Computed values

At the r2SCAN+rVV10 level, Ba3Ag2Zn2Sb4 [P-3m1] shows a calculated electronic band gap of 0.00 eV.
At the r²SCAN level, NiCd2 [P4/mmm] shows a G of 38 GPa and a Young modulus of 100 GPa.
At the r²SCAN level, CuMnS2 [I-42d] shows a magnetic moment per atom of 1.00 μ_B/atom.
At the r²SCAN level, CuAlF5 [P2/m] shows a largest local moment of 0.74 μ_B, a magnetization of 0.00 T and an energy of the lowest non-ferromagnetic order relative to the ferromagnetic state of -80.4 meV per magnetic atom.
According to GGA-PBE, KSbP2S6 [P21] has a magnetic moment per atom of 0.00 μ_B/atom.
According to an independent-particle absorption spectrum (r2SCAN+D4, shifted to HSE06's gap), ordered Se3Br1.5Cl0.5 [P1] (gap: HSE06, wavelength: 589, thickness: 500) has a calculated absorption onset relative to the band gap of 0.11 eV, a 589 nm refractive index of 3.72 and a double refraction for 589 nm light of 1.193.
According to r²SCAN, Ru2ZrSn [Fm-3m] has a volume per atom of 16.6 Å³/atom.
According to r2SCAN+rVV10, RbZn2Sb2 [I4/mmm] has a magnetic moment per atom of 0.00 μ_B/atom.